First-principles data

Calculations on rhombohedral Ti3VS8 (space group R-3m) with r²SCAN+rVV10 yield a mean Bader charge (Ti) of 1.84 e, a mean Bader charge (V) of 1.62 e and a mean Bader charge (S) of -0.89 e.
Calculations on In14Sn5S26 (space group Cm) with DFT (r2SCAN) yield a mean Bader charge (In) of 1.42 e, a mean Bader charge (Sn) of 1.13 e and a mean Bader charge (S) of -0.98 e.
Calculations on trigonal CaTi8S16 (space group P-3m1) with r²SCAN+rVV10 yield a mean Bader charge (Ca) of 1.54 e, a mean Bader charge (Ti) of 1.83 e and a mean Bader charge (S) of -1.01 e.
Calculations on Ca3Pt2Bi3 (space group Cmcm) with r²SCAN+rVV10 yield a mean Bader charge (Ca) of 1.40 e, a mean Bader charge (Pt) of -1.36 e and a mean Bader charge (Bi) of -0.49 e.
With r²SCAN+rVV10, we obtain for PdZrTe2 (space group P21/c) a mean Bader charge (Pd) of -0.60 e, a mean Bader charge (Zr) of 1.71 e and a mean Bader charge (Te) of -0.55 e.
Calculations on Cs2AgCmI6 (space group Fm-3m) with r²SCAN+rVV10 yield a mean Bader charge (Cs) of 0.86 e, a mean Bader charge (Ag) of 0.43 e, a mean Bader charge (Cm) of 1.75 e and a mean Bader charge (I) of -0.65 e.
Calculations on rhombohedral Sc3MgAu4 (space group R-3m) with DFT (r2SCAN) yield a mean Bader charge (Sc) of 1.66 e, a mean Bader charge (Mg) of 1.58 e and a mean Bader charge (Au) of -1.64 e.
Calculations on tetragonal BaMg4Ge3 (space group P4/mmm) with DFT (r2SCAN) yield a mean Bader charge (Ba) of 1.21 e, a mean Bader charge (Mg) of 1.51 e and a mean Bader charge (Ge) of -2.42 e.
Calculations on C4H4N6 (space group Fdd2) with r²SCAN+rVV10 yield a mean Bader charge (C) of 0.42 e, a mean Bader charge (H) of 0.18 e and a mean Bader charge (N) of -0.40 e.
With DFT (r2SCAN), we obtain for orthorhombic HfAgIn (space group Cmcm) a mean Bader charge (Hf) of 1.07 e, a mean Bader charge (Ag) of -0.68 e and a mean Bader charge (In) of -0.39 e.
With DFT (r2SCAN), we obtain for orthorhombic La4InSn3 (space group Pmm2) a mean Bader charge (La) of 1.31 e, a mean Bader charge (In) of -1.16 e and a mean Bader charge (Sn) of -1.36 e.
With DFT (r2SCAN), we obtain for rhombohedral Mg2AgZn16 (space group R3m) a mean Bader charge (Mg) of 1.60 e, a mean Bader charge (Ag) of -0.43 e and a mean Bader charge (Zn) of -0.17 e.
With DFT (r2SCAN), we obtain for orthorhombic Ca3Zn9In2 (space group Immm) a mean Bader charge (Ca) of 1.37 e, a mean Bader charge (Zn) of -0.40 e and a mean Bader charge (In) of -0.23 e.
Calculations on monoclinic SrPb2I6 (space group C2/m) with r²SCAN+rVV10 yield a mean Bader charge (Sr) of 1.53 e, a mean Bader charge (Pb) of 1.00 e and a mean Bader charge (I) of -0.59 e.
Calculations on orthorhombic RbF3 (space group P2_12_12_1) with DFT (r2SCAN) yield a mean Bader charge (Rb) of 0.93 e and a mean Bader charge (F) of -0.31 e.
Calculations on monoclinic MgIrSn3 (space group C2/m) with DFT (r2SCAN) yield a mean Bader charge (Mg) of 1.56 e, a mean Bader charge (Ir) of -1.85 e and a mean Bader charge (Sn) of 0.10 e.
Calculations on tetragonal Rh6PdPt (space group P4/mmm) with DFT (r2SCAN) yield a mean Bader charge (Rh) of 0.06 e, a mean Bader charge (Pd) of -0.08 e and a mean Bader charge (Pt) of -0.28 e.
With r²SCAN+rVV10, we obtain for triclinic LiTl2GdCl6 (space group P-1) a mean Bader charge (Li) of 0.92 e, a mean Bader charge (Tl) of 0.79 e, a mean Bader charge (Gd) of 2.09 e and a mean Bader charge (Cl) of -0.76 e.
Calculations on monoclinic ZnVP2O7 (space group P2_1/c) with r²SCAN+U yield a mean Bader charge (Zn) of 1.45 e, a mean Bader charge (V) of 1.60 e, a mean Bader charge (P) of 3.89 e and a mean Bader charge (O) of -1.55 e.
With DFT (r2SCAN), we obtain for tetragonal Hf2InSb3 (space group P-4m2) a mean Bader charge (Hf) of 1.45 e, a mean Bader charge (In) of -0.16 e and a mean Bader charge (Sb) of -0.92 e.
With DFT (r2SCAN), we obtain for orthorhombic CaPtSn (space group Pnma) a mean Bader charge (Ca) of 1.41 e, a mean Bader charge (Pt) of -1.60 e and a mean Bader charge (Sn) of 0.19 e.
Calculations on orthorhombic NbCoRu2 (space group Amm2) with DFT (r2SCAN) yield a mean Bader charge (Nb) of 1.26 e, a mean Bader charge (Co) of -0.17 e and a mean Bader charge (Ru) of -0.54 e.
With r²SCAN+rVV10, we obtain for Cs3TeO4Cl (space group P-43m) a mean Bader charge (Cs) of 0.88 e, a mean Bader charge (Te) of 3.08 e, a mean Bader charge (Cl) of -0.82 e and a mean Bader charge (O) of -1.22 e.
With DFT (r2SCAN), we obtain for orthorhombic Cs2Zn3O4 (space group Ibam) a mean Bader charge (Cs) of 0.82 e, a mean Bader charge (Zn) of 1.20 e and a mean Bader charge (O) of -1.31 e.
Calculations on Ba2ScSnSe5 (space group Cmc21) with r²SCAN+rVV10 yield a mean Bader charge (Ba) of 1.45 e, a mean Bader charge (Sc) of 1.81 e, a mean Bader charge (Sn) of 1.00 e and a mean Bader charge (Se) of -1.14 e.
Calculations on tetragonal SrMgIn6 (space group P4/mmm) with DFT (r2SCAN) yield a mean Bader charge (Sr) of 1.38 e, a mean Bader charge (Mg) of 1.46 e and a mean Bader charge (In) of -0.47 e.
Calculations on rhombohedral KTl2VCl6 (space group R-3) with r²SCAN+U+rVV10 yield a mean Bader charge (K) of 0.85 e, a mean Bader charge (Tl) of 0.77 e, a mean Bader charge (V) of 1.80 e and a mean Bader charge (Cl) of -0.70 e.
With DFT (r2SCAN), we obtain for RbY(TeO3)2 (space group Pnma) a mean Bader charge (Rb) of 0.87 e, a mean Bader charge (Y) of 2.32 e, a mean Bader charge (Te) of 2.28 e and a mean Bader charge (O) of -1.29 e.
Calculations on Nb4SnC2Sb (space group P-6m2) with DFT (r2SCAN) yield a mean Bader charge (Nb) of 1.31 e, a mean Bader charge (Sn) of -0.68 e, a mean Bader charge (C) of -1.89 e and a mean Bader charge (Sb) of -0.79 e.
With DFT (r2SCAN), we obtain for TiTaPd6 (space group P4/mmm) a mean Bader charge (Ti) of 1.51 e, a mean Bader charge (Ta) of 1.58 e and a mean Bader charge (Pd) of -0.51 e.
Calculations on triclinic K2Np3O8(TeO3)2 (space group P-1) with r²SCAN+U yield a mean Bader charge (K) of 0.89 e, a mean Bader charge (Np) of 2.90 e, a mean Bader charge (Te) of 2.39 e and a mean Bader charge (O) of -1.09 e.
Calculations on gamma′-WCo3 with DFT (r2SCAN) yield a mean Bader charge (W) of 0.76 e and a mean Bader charge (Co) of -0.25 e.